Crystal & Case & Functional & Remark & Lowest phonon scattering resonance frequency (sharp or broad) from phase-shift analysis [THz] \\
\hline
indium monoarsenide (InAs) & Co-for-In substitution, q = -1, spin state 2S = 3 & PBEsol (partly with r2SCAN force constants) + T-matrix & not checked against measurements; the defect's scattering is probably a little low; a charged defect's resonance can depend on the cell's size; leaves out scattering by the defect's spin or reorientation; the host's gap nearly or wholly closes in this functional & 2.2 \\